Calculated properties

loss of one H atom from adsorbed HCOOH to the Mo(110) surface, leaving COOH* and H*, at a chlorine precoverage of 8.9 atoms per nm², 1.12 nm² cell by harmonic transition-state theory on RPBE//rev-vdW-DF2 (remark: the layer rearranges into a higher form than its reference, and a lower one may exist) → log10(k_f/s⁻¹) at 200 °C -12.1, log10(k_f/s⁻¹) at 300 °C -8.2, log10(k_f/s⁻¹) at 400 °C -5.5, log₁₀(k_−1/s⁻¹), reverse step, per site with θ = 1 for each reacting adsorbate, T = 300 °C 5.6, common logarithm of the reaction probability per surface collision from the gas phase at 300 °C, layer blocking not included -24.5
dissociation of cyclo[C(CC)CHCHC(CO)CHCH]* into cyclo[C(CC)CHCHCCHCH]* and CO* on Ru(10-11) by harmonic transition-state theory on optB88-vdW//rev-vdW-DF2 (remark: the same calculation in rev-vdW-DF2 missed its lab check on barriers) → log10(k_f/s⁻¹) at 200 °C 5.8, log10(k_f/s⁻¹) at 300 °C 7.4, log10(k_f/s⁻¹) at 400 °C 8.5, log₁₀(k_−1/s⁻¹), reverse step, per site with θ = 1 for each reacting adsorbate, T = 300 °C 5.5